Simulation summary

Compound, Symmetry, Case, Theory, Remark, Result
amorphous In₂O₃, -, "In atom (bonded to 6 O; 3.21 Å from the defect) at an O vacancy holding two H (charge 0; as two H on metals; the missing O was bonded to 3 In; nearest metals In at 2.2 Å, In at 2.3 Å, In at 2.4 Å, In at 3.2 Å and In at 3.2 Å)", r2SCAN, not checked against measurements; a learned potential made the glass; with the core hole its sign may differ, "initial-state contribution to the In 1s binding energy shift from the average over In atoms in the defect-free film -0.05 eV; In 1s BE shift (initial state only, same atom, defective minus pristine) -0.13 eV"
chlorine-terminated m-HfO₂(1̄11) with a Cl surface density of 9.2 nm⁻², -, "reaction Hf(CH3COO)* + 3 Cl* → Hf vacancy + HfCl3(CH3COO)(g) at a top Hf atom (originally bonded to 4 O and 3 Cl), surface unit cell of 1.31 nm²", rev-vdW-DF2//r2SCAN+rVV10, not checked against measurements; includes the strain of a crowded layer; may include a rearrangement of the surface, etch product desorption energy 1.97 eV
CaF₂, Fm3̄m, point defect Rh(Ca), HSE06, -, emission FWHM at 300 K for hole capture in charge state -1 0.81 eV
a-InGaZnO₄ surface at a coverage of 6.9 OH/nm², -, "band of the wag of SiH2 bonded to two O (mixed with the antisymmetric Si-O stretch of O bonded to Ga and Si; one mode per cell) at the reacting site after the step O-H* + O-SiH2(NEt2)* → (O)2SiH2* + HNEt2 (earlier: SiH2(NEt2)2 binds at O-H and loses NEt2 as HNEt2), 1.2 nm² supercell", PBEsol, "such values missed their lab check in r2SCAN+rVV10; one small patch, and a learned potential made the glass; the product may have lower forms", harmonic wavenumber 890 1/cm
bare Pt(111) surface, -, "ordered monolayer of the thiol C11H25NS (R-SH → RS* + ½ H2, R = 11-aminoundecyl), 5 molecules per square nanometre, with 1 in the computational cell", BEEF-vdW on rev-vdW-DF2 geometries, not checked against measurements, reaction energy per molecule relative to the uncoated surface and gas-phase molecules (negative = favorable) -1.62 eV; work function of the bare surface 5.92 eV
amorphous oxide of In and Ga in the atomic ratio 3:1, -, "O atom (bonded to 1 In and 2 Ga; 2.32 Å from the defect) at interstitial H (charge -1; as H on metal; nearest metals In at 1.8 Å, In at 2.3 Å, Ga at 2.4 Å, Ga at 2.6 Å and Ga at 2.9 Å)", r2SCAN, "not checked against measurements; a learned potential made the glass; it may ionize in a larger cell; usually not the lowest form at this charge; without the cell's charged background, about 0.2 eV higher per unit of positive charge; with the core hole its sign may differ", "initial-state contribution to the O 1s binding energy shift from the average over O atoms in the defect-free film -0.28 eV; O 1s BE shift (initial state only, same atom, defective minus pristine) -0.13 eV"
ZrSiO₄, I4₁/amd, "F(O)-La(Zr) complex, charge +1, spin 1/2, about C1 symmetry, nucleus: Si with 4 O at 1.60 to 1.65 Å, 1.65 Å from the atom with the most spin", HSE06, the defect's images may have set the spin's place; the isotropic part lacks core polarization, smallest-magnitude principal value of the ²⁹Si hyperfine tensor 22.5 MHz; ²⁹Si A-tensor principal component of second-largest magnitude 25.0 MHz; largest-magnitude principal value of the ²⁹Si hyperfine tensor 25.7 MHz
amorphous oxide of In and Zn in the atomic ratio 1:1, -, "O atom (neighbours In at 2.10 Å (which has 6 O), In at 2.14 Å (5 O), In at 2.15 Å (6 O); 2.86 Å from the defect) at interstitial H (charge -1; as H on metal; nearest metals Zn at 1.6 Å, In at 1.9 Å, Zn at 2.2 Å, In at 3.2 Å and In at 3.2 Å)", r2SCAN, "not checked against measurements; a learned potential made the glass; usually not the lowest form at this charge; without the cell's charged background, about 0.2 eV higher per unit of positive charge; with the core hole its sign may differ", "initial-state contribution to the O 1s binding energy shift from the average over O atoms in the defect-free film -0.35 eV; O 1s BE shift (initial state only, same atom, defective minus pristine) -0.36 eV"
a single Si adatom on bare ZrN(100), -, -, RPBE, not checked against measurements; the program warned about an electronic state, Eb of the adatom relative to the free atom (negative = bound) -4.257 eV
amorphous SiO2 with 4.1 OH per nm², -, "etch step (*O)3Si(OH) + HF(g) + H2O(g) → (*O)2SiF(OH) + *OH + H2O(g) (HF breaking the Si-O back bond, with H2O as the proton's relay), at a site where one Si atom starts bonded to O at 1.60, O at 1.63, O at 1.64, O at 1.64 Å, 1.45 nm² cell", r2SCAN+rVV10, "one patch of a glass that a learned potential made; one site of one small amorphous model; the surface is metastable, as it has a lower form", bond length of the newly formed Si–F bond in the product state 1.58 Å; bond length of the newly formed O–H bond in the product state 0.96 Å
"BaZrO₃ in the perovskite structure with 1 Zn and 2 La substituting for Zr and Ba, respectively, per 8 f.u.", -, "0 K clamped monodomain response, lowest-energy atomic arrangement found, zero-stress geometry in P1, axes apc ≤ bpc ≤ cpc", r2SCAN+rVV10 with PBEsol's Born charges and ε∞, "not checked against measurements; the cell is polar, so this may be a frozen ferroelectric's response", "large-signal permittivity along b over ±1 MV/cm 47.7; field-induced polarization at 1 MV/cm along the b axis, for the stiffer field polarity 3.89 μC cm⁻²; dielectric energy density at 1 MV/cm applied in the less easily polarised sense of the b axis 1.92 J/cm³; change in polarization on applying 1 MV/cm along the softer of the ±b directions 4.38 μC cm⁻²; dielectric energy density at 1 MV/cm applied in the more easily polarised sense of the b axis 2.23 J/cm³"
"interstitial metal atom, Ni, in organosilicate low-k dielectric (SiCOH) with [CH3]/[Si] = 2/3", -, "net charge 0, mean of the cells", r2SCAN, the glass is a bond-switching model; a saddle is unconfirmed, QTAIM charge of Ni at the transition state of migration 0.22 e; E_strain of the glass (transition state of migration) 0.47 eV
H₃PO₄ attack on a MoO₂(OH)-OMoO₂OH cluster representing MoO₃ with Mo–O bond rupture in aqueous medium, -, "with 2 extra explicit water molecules and 1 M etchant, route where the new group first attaches to the metal", PBE0-D3(BJ)/SMD//B3LYP-D4, "this method missed its lab check; includes the metal's uptake of water; the metal may hold too few waters; forms with a further bridge, which can be much lower, were left out", "product-complex free energy at 25 °C, referenced to the free reactants 5.5 kJ mol⁻¹"
amorphous Ga₂O₃, -, "O atom (bonded to 3 Ga; 2.65 Å from the defect) at an O vacancy holding one H (charge -1; as H on metal; the missing O was bonded to 3 Ga; nearest metals Ga at 1.9 Å, Ga at 1.9 Å, Ga at 2.0 Å, Ga at 2.6 Å and Ga at 3.2 Å)", HSE06 on r2SCAN geometries, such values missed their lab check; a learned potential made the glass; metals trap two of the electrons, ¹⁷O C_Q 3.93 MHz
ZnO, -, "In(Zn)-V(O) complex, spin magnetic moments of 0 and 1 μB in charge states +3 and +2, respectively, metastable in charge state +2", HSE06, one charge is never the lowest (negative U); the pair isn't bound at some charges, ΔQ in the one-dimensional configuration coordinate diagram (+3/+2) 10.54 amu^½ Å; largest atomic displacement between the +3 and +2 charge states 0.89 Å
"Si-substituted cubic SrTiO₃ (Pm-3m) ([Si] = 2.1×10²¹ cm⁻³, 12.5% of Ti sites)", -, "without spin-orbit coupling, periodic arrangement of neutral dopant atoms, undoped bulk r2SCAN cell dimensions", TASK on r2SCAN geometries, not checked against measurements, change in energy on doping of the lowest level arising from the conduction band edge splitting 0.025 eV; spectral weight carried by the lowest level arising from the conduction-band-edge splitting 70 %; shift of the second-lowest split CBM level upon doping 0.309 eV; unfolding weight of the second CBM sublevel in order of increasing energy 22 %